Q: What does r2SCAN give for Ta2MoSi6 [C222]?
A: The nearest-neighbour Si–Si distance is 2.53 angstrom, the minimum Mo–Si interatomic distance is 2.56 angstrom and the minimum Ta–Si interatomic distance is 2.59 angstrom.